Mo₃ReS₄Te₄ [Pm], external pressure of 0.5 GPa
functional: GGA-PBEsol
density of states within about 0.4 eV of the Fermi level: 0.351 states/eV per atom

Mn₃S₂Se [I-4m2], FM
functional: GGA-PBEsol
remark: doubtful
density of states within about 0.4 eV of the Fermi level: 0.546 states/eV per atom
spin polarisation near the Fermi level: -21.75 %

Zr₂CN [R-3m]
functional: r²SCAN
density of states within about 0.4 eV of the Fermi level: 0.243 states/eV per atom
energy relative to the P-3m1 order: -34.19 meV/atom

V₄InC₃ [P6₃/mmc], biaxially strained by +3% in the (0001) plane
functional: GGA-PBE
density of states within about 0.4 eV of the Fermi level: 0.628 states/eV per atom
energy relative to the unstrained cell: 26.68 meV/atom
mean in-plane stress, positive in tension: 11.65 GPa

Pd3Ni4 [R3m], spins ferromagnetic
functional: revPBE
density of states within about 0.4 eV of the Fermi level: 1.452 states/eV per atom
spin polarisation near the Fermi level: -58.46 %
largest spin moment on one atom: 0.841 μB

TiRuO₄ [Pmn2₁]
functional: GGA-PBEsol
remark: doubtful
density of states within about 0.4 eV of the Fermi level: 0.427 states/eV per atom
spin polarisation near the Fermi level: -5.08 %

SnMoSe₄ [P2₁/m], strained +3% in shear between [010] and [100]
functional: PBE+D3(BJ)
density of states within about 0.4 eV of the Fermi level: 0.355 states/eV per atom
energy relative to the unstrained cell: 2.664 meV/atom
shear stress: 1.219 GPa

Ir2CoNi5Si8 [Pm], +3% biaxial strain in the (001) plane
functional: GGA-PBE
density of states within about 0.4 eV of the Fermi level: 0.341 states/eV per atom
energy relative to the unstrained cell: 19.58 meV/atom
mean in-plane stress, positive in tension: 7.825 GPa

CaNi₂Se₄ [Fd-3m]
functional: GGA-PBEsol
density of states within about 0.4 eV of the Fermi level: 0.798 states/eV per atom
spin polarisation near the Fermi level: 14.53 %
largest spin moment on one atom: 0.309 μB

ZrTa₃Si₄C₈ [I-4m2]
functional: GGA-PBEsol
density of states within about 0.4 eV of the Fermi level: 0.422 states/eV per atom

Cr₂WMoN₄ [P3m1], ordering with P3m1 symmetry, 4% of pairs unlike
functional: DFT-LDA
density of states within about 0.4 eV of the Fermi level: 0.594 states/eV per atom

AgSbOSe [P3m1]
functional: PBE+D3(BJ)
density of states within about 0.4 eV of the Fermi level: 0.344 states/eV per atom